Simulation summary

## Ba2InAsO6 in Fm-3m
AFQMC results
cohesive energy: 4.923 eV/atom